Calculated properties

bare Rh(111) slab, surface Rh atom (bonded to 9 Rh, and to N and Hf of the adsorbate; 0.2 Å above the adsorbate-free surface's top heavy atom; one of 2 alike) beside the adsorbed product of the step Hf(NMe2)4 → Hf(NMe2)3* + NMe2*, coverage 1.01 per nm² by r²SCAN+rVV10 (remark: the product may have lower forms) => shortest bond length Rh-Rh 2.63 Å, longest bond length Rh-Rh 2.85 Å, bond length Rh-N (to the adsorbate) 2.23 Å, bond length Rh-Hf (to the adsorbate) 2.76 Å
reaction MoF5* + BH2* → MoF4* + BH2F* on Mo(110) precovered with 23.2 B per nm², 1.12 nm² cell by harmonic transition-state theory on optB88-vdW//rev-vdW-DF2 (remark: the same calculation in rev-vdW-DF2 missed its lab check on clean surfaces' barriers; an adsorbed state may be short-lived; a ligand has nearly left the adsorbed molecule; a bond is so stretched that an adsorbate may be little more than its pieces; the barrier may be too low, as DFT didn't follow the whole path; only an estimate, as no saddle converged; further bonds break past the saddle) => log10 of the backward rate constant in s⁻¹ (300 °C, per site at unit coverages) -5.4
AlN (P63mc), ordered alloy with In on 1 of 8 Al sites, wurtzite structure, neutral Al7InN8 cell of symmetry P3m1, in shear on (10-10) along [-12-10], other stresses relaxed by r2SCAN => volume change (at 21% shear strain) -1.9 %, volume change (at 22.3% shear strain) -2.2 %, volume change (at 24.5% shear strain) -2.8 %, volume change (at 28% shear strain) -4.0 %
gaseous WHF5, name: pentafluorohydridotungsten by ωB97M-V without VV10//ωB97X-D3(BJ) => dipole moment 0.73 D
Cu(111) (clean surface), reaction Hf(NMe2)4 → Hf(NMe2)3* + NMe2* (Hf(NMe2)4 = tetrakis(dimethylamido)hafnium) at a full inhibitor layer of 1,3-dimethylimidazol-2-ylidene (bound by IMe → C5H7N2* + ½ H2; 3.4 per nm²), less one molecule per cell,, 1.48 nm² cell, gas at 10 Pa by transition-state theory on optB88-vdW//r²SCAN+rVV10 (remark: not checked against measurements; the inhibitors move aside, over an unknown barrier; the product can fall back, so it assumes a further step that takes 1 s; with estimated vibrations) => log10 of the net rate per site in s⁻¹, ignoring competing reactions (150 °C) -35.2, log10 of the net rate per site in s⁻¹, ignoring competing reactions (250 °C) -32.0, log10 of the net rate per site in s⁻¹, ignoring competing reactions (350 °C) -29.8
the gas-phase reaction SiH2(NEt2)2 + H2O → SiH2(NEt2)(OH) + HNEt2 by transition-state theory on PBE0-D3(BJ) (remark: not checked against measurements; the barrier from the reactants' complex may be much higher) => log10 of the rate per molecule in s⁻¹ under 100 Pa of the co-reactant (200 °C) -5.2, log10 of the rate per molecule in s⁻¹ under 100 Pa of the co-reactant (300 °C) -4.0, log10 of the rate per molecule in s⁻¹ under 100 Pa of the co-reactant (400 °C) -3.2
amorphous InGaZnO4, O atom (bonded to 3 Ga and 1 Zn; 3.90 Å from the defect) at interstitial H (charge -1; as H on metal; nearest metals Zn at 1.7 Å, In at 2.1 Å, Zn at 2.9 Å, Ga at 3.0 Å and In at 3.2 Å) by r2SCAN (remark: not checked against measurements; a learned potential made the glass; usually not the lowest form at this charge; includes a lasting rearrangement of the glass; without the cell's charged background, about 0.2 eV higher per unit of positive charge; with the core hole its sign may differ) => initial-state O 1s binding-energy shift (relative to its element's mean in the defect-free film) 0.17 eV, initial-state O 1s binding-energy shift (relative to the same atom without the defect) -0.18 eV
CaCu2Si2 (I4/mmm) by HSE06 (remark: not checked against measurements) => product ρλ of resistivity and mean free path (constant mean free path, along a) 14.1 ×10⁻¹⁶ Ω m², product ρλ of resistivity and mean free path (constant mean free path, along c) 10.0 ×10⁻¹⁶ Ω m², product ρλ of resistivity and mean free path (constant mean free path, averaged over directions) 12.4 ×10⁻¹⁶ Ω m²
gas-phase reaction BH2OCH(CH2N(CH3)2)(CH3) → CH3N(CH3)CH2CHCH2 + BH2OH by transition-state theory on CCSD(T)//PBE0-D3(BJ) with Lindemann falloff (remark: the same calculation in ωB97M-V missed its lab check on main-group rates) => log10 of the rate constant in s⁻¹ (300 °C, in 100 Pa of N2) -10.5
Ta2Be17 (R-3m), r2SCAN structure by LAK + Boltzmann transport with a constant mean free path (remark: the same calculation in r2SCAN missed its lab check) => apparent carrier density from the size of the mean Hall coefficient at 295 K 2.13 ×10²² cm⁻³, Hall mobility at 295 K per nm of mean free path 1.87 cm²/(V s)
the reaction Ru(CH3)Cl3* + H* → RuCl3* + CH4* on Al-terminated RuAl(100) by harmonic transition-state theory on RPBE//rev-vdW-DF2 (remark: a bond is so stretched that an adsorbate may be little more than its pieces) => log10 of the backward rate constant in s⁻¹ (300 °C, per site at unit coverages) 2.6
hydrogenated amorphous silicon carbonitride (SiCN:H) with 21% H (modelled as Si46N32C26H28), reaction Si-C + H2O → Si-OH + H-C of one molecule with one Si-C bond, at one 1.91 Å bond picked for a low product, with the attacked Si bonded to 2 N and 2 C, and the leaving C to 1 H and 3 Si at angles of 84°, 114° and 122° to the bond by transition-state theory on r²SCAN+rVV10 (remark: not checked against measurements; the glass is a bond-switching model; this glass's gap and easiest reactions may be those of defects; no tunnelling or back reaction) => log10 of the rate constant in s⁻¹ (once the molecule is beside the bond, 400 °C) 0.1, log10 of the rate per bond in s⁻¹ (in equilibrium with the gas at 1 bar, 400 °C) -2.0, log10 of the rate constant in s⁻¹ (once the molecule is beside the bond, 900 °C) 4.8, log10 of the rate per bond in s⁻¹ (in equilibrium with the gas at 1 bar, 900 °C) 0.9
Ru(EtCp)(dmpd) adsorbed on Ru(0001) precovered with 0.6 dmpd per nm², 1.59 nm² cell, dmpd: 2,4-dimethylpentadienyl by rev-vdW-DF2 (remark: this method missed its lab check on clean surfaces; it binds differently on the clean surface) => change in adsorption energy from the clean surface (positive if weaker) 0.26 eV
indium gallium oxide (amorphous, 3 In per 1 Ga), O atom (bonded to 1 In and 2 Ga; to 2 In and 2 Ga without the defect; 3.65 Å from the defect) at interstitial H (charge -1; as a hydroxyl; nearest metals In at 2.6 Å, In at 2.6 Å, In at 2.7 Å, Ga at 2.8 Å and Ga at 2.9 Å) by HSE06 on r²SCAN geometries (remark: such values missed their lab check; a learned potential made the glass; it may ionize in a larger cell; metals trap two of the electrons, and in HSE06 such forms are almost never as stable as charge +1) => quadrupole coupling C_Q of ¹⁷O 3.68 MHz
OH-terminated m-HfO<sub>2</sub>(-111) (terminal OH: 2.3 nm⁻², bridging OH: 2.3 nm⁻²), surface O atom (bonded to 3 Hf, and to Ru of the adsorbate; 1.6 Å below the adsorbate-free surface's top heavy atom) beside the adsorbed product of the step O-H* + Ru(EtCp)(dmpd) → O-Ru(EtCp)* + Hdmpd (dmpd = 2,4-dimethylpentadienyl), coverage 0.76 per nm² by PBEsol ΔSCF on r²SCAN+rVV10 geometries (remark: its lab check passed, but had no case like this; the product may have lower forms) => core-level O 1s binding energy (from the vacuum level of the adsorbate-free surface, calibrated to one measured line) 535.19 eV, core-level O 1s binding-energy shift (relative to the substrate's own line) -0.15 eV
a-SiO<sub>2</sub> with a surface OH coverage of 4.1 per nm², reaction O-H* + Ru(dmbd)(CO)3 → O-Ru(CO)3(dmbd·H)* (Ru(dmbd)(CO)3 = tricarbonyl(2,3-dimethylbutadiene)ruthenium) at a full inhibitor layer of acetic acid (bound by AcOH + OH* → C2H3O2* + H2O; 3.4 per nm²), 1.45 nm² cell, gas at 10 Pa by transition-state theory on r²SCAN+rVV10 (remark: not checked against measurements; one patch of a glass that a learned potential made; the slab has a lower form; with estimated vibrations) => log10 of the net rate per site in s⁻¹, ignoring competing reactions (150 °C) -24.5, log10 of the net rate per site in s⁻¹, ignoring competing reactions (250 °C) -19.9, log10 of the net rate per site in s⁻¹, ignoring competing reactions (350 °C) -16.8
the gas-phase reaction Sr(C5Me5)2 + H2O → Sr(C5Me5)(OH) + C5Me5H by PBE0-D3(BJ) (remark: not checked against measurements; the saddle lies below the separated products; the reactants first form a complex; the barrier from the reactants' complex may be much higher) => activation enthalpy at 298 K (one step, from separated reactants) -10.4 kJ/mol, activation entropy at 298 K and 1 bar (one step, from separated reactants) -153 J/(mol K)
coherent epitaxial W film on Ti(0001), 3 monolayers by r²SCAN+rVV10 (remark: the slab's magnetism may be an artefact) => work function 4.63 eV, shortest distance from the first layer to substrate Ti 2.67 Å, magnitude of the top layer's Hirshfeld spin moment per atom 0.00 μB, top layer's d-band centre relative to the Fermi level 0.05 eV
diamond cubic Si, (C<sub>Si</sub> + H<sub>i</sub>) complex, charge -1, C3v symmetry, local vibrational mode: the 4th highest of 4 by r2SCAN => harmonic wavenumber 543 cm-1, harmonic wavenumber (D in place of the defect's H) 535 cm-1, harmonic wavenumber (¹³C in place of ¹²C at the defect's C) 534 cm-1
gas-phase transition state leading from MoCl<sub>5</sub> + HOSiH<sub>2</sub>OSiH<sub>2</sub>OH to Mo(OSiH<sub>2</sub>OSiH<sub>2</sub>OH)Cl<sub>4</sub> + HCl, doublet path; second reactant: a molecular model of a pair of neighbouring silanols; surface modeled: silica by ωB97X-D3(BJ) => Mo-Cl distance (breaking bond) 2.60 Å, Mo-Cl Mayer bond order (breaking bond) 0.60, H-O distance (breaking bond) 1.29 Å, H-O Mayer bond order (breaking bond) 0.31, Mo-O distance (forming bond) 1.96 Å, Mo-O Mayer bond order (forming bond) 0.69
gas-phase dissociative attachment (e + Si(CF<sub>3</sub>)Cl<sub>3</sub> → CF<sub>3</sub>⁻ + SiCl<sub>3</sub>) by ωB97M-V//ωB97X-D3(BJ) (remark: not checked against measurements) => thermochemical threshold energy at 0 K 1.88 eV
gaseous Ir(CO)(N2), name: carbonyl(dinitrogen)iridium by binary-encounter-Bethe (BEB) theory on Hartree-Fock orbitals with an ωB97M-V threshold (remark: not checked against measurements; Hartree-Fock's electronic state may differ from DFT's) => total electron-impact ionization cross section at 10 eV 0.274 Å², total electron-impact ionization cross section at 12 eV 1.07 Å², total electron-impact ionization cross section at 15 eV 2.38 Å², total electron-impact ionization cross section at 20 eV 4.33 Å², total electron-impact ionization cross section at 30 eV 7.67 Å², total electron-impact ionization cross section at 50 eV 10.5 Å²
isolated Ta atom on suspended pristine bilayer SiO<sub>2</sub> (hexagonal) by RPBE on r²SCAN+rVV10 geometries (remark: the same calculation in r2SCAN+rVV10 missed its lab check) => binding energy (at its deepest site, against the free atom, positive if bound) 1.48 eV
CH<sub>2</sub>C(CH)CCH(a) → CH<sub>2</sub>C(C)CCH(a) + H(a) on the (110) face of CsCl-prototype RuSi terminated by both Ru and Si by optB88-vdW//rev-vdW-DF2 (remark: the same calculation in rev-vdW-DF2 missed its lab check; the surface itself rearranges) => activation barrier from the adsorbed reactant 1.10 eV
one O dopant at a first-layer Pd lattice site of the Pd(100) slab, O relaxes off the site by RPBE on rescaled rev-vdW-DF2 geometries (remark: the same calculation in rev-vdW-DF2 missed its lab check on pure metals) => substitution energy (O taken from gaseous H2O minus H2, Pd returned to solid Pd) 1.73 eV, segregation energy (from the like site 3.9 Å deep, negative if this site is favored) -1.77 eV
HfZrO<sub>4</sub> (Pc, No. 7), Fe<sub>Hf</sub>, polar orthorhombic phase, Hf and Zr in alternate (001) planes, charge 0, spin 3, about C1 symmetry, nucleus: Zr with 7 O at 2.02 to 2.29 Å, 3.69 Å from the atom with the most spin by HSE06 (remark: a lower, rearranged state exists) => net spin on the atom (in its Voronoi cell) 0.007 electrons, net s spin on the atom (in its PAW sphere) 0.002 electrons, net p spin on the atom (in its PAW sphere) 0.001 electrons, net d spin on the atom (in its PAW sphere) 0.004 electrons
Y–Sc co-doped polar o-phase HfO<sub>2</sub> (Pca2_1) with Y on 3.12% and Sc on 3.12% of cation sites, compensated by vacancies on 1.56% of O sites, stress-free, one quasi-random Hf30YScO63 cell, single domain, axis 1 the long one and 3 along the polarization as counted from fluorite by LDA (remark: not checked against measurements) => piezoelectric constant d33 -2.4 pm/V, piezoelectric constant d31 -1.1 pm/V, piezoelectric constant d32 -1.8 pm/V, piezoelectric constant d15 -1.3 pm/V, piezoelectric constant d24 7.8 pm/V, piezoelectric constant d33,f of a clamped film (along c) -3.40 pm/V
gas-phase DI channel e⁻ + RuO<sub>2</sub>Br → 2e⁻ + RuO<sub>2</sub>⁺ + Br by r²SCAN-D4//ωB97X-D3(BJ) (remark: not checked against measurements) => thermochemical threshold energy at 0 K 12.96 eV
atomic H adsorbed on Si-terminated hexagonal MoSi2(10-11) by RPBE//rev-vdW-DF2 (remark: the same calculation in rev-vdW-DF2 missed its lab check) => formation energy (against H2(g)) -0.31 eV
Cp adsorbed on Al/Ni-terminated NiAl(110) precovered with 2.4 Ni(Cp) per nm², 1.64 nm² cell by r²SCAN+rVV10//rev-vdW-DF2 (remark: the same calculation in rev-vdW-DF2 missed its lab check on clean surfaces) => formation energy (against CH4(g) and H2(g)) 6.41 eV
an isolated pair of neutral Ga and W atoms, lowest electronic state found, head-on collision, by centre-of-mass energy by scalar-relativistic PBE0 (remark: not checked against measurements; lacks spin-orbit coupling, which matters here) => distance of closest approach (at 1 eV) 1.970 Å, distance of closest approach (at 3 eV) 1.852 Å, distance of closest approach (at 10 eV) 1.632 Å, distance of closest approach (at 30 eV) 1.388 Å, distance of closest approach (at 100 eV) 1.117 Å
gas-phase dissociation ReO2(NMe2)⁻ → ReO(NMe2)⁻ + O by ωB97M-V//ωB97X-D3(BJ) (remark: not checked against measurements) => dissociation energy at 0 K 7.28 eV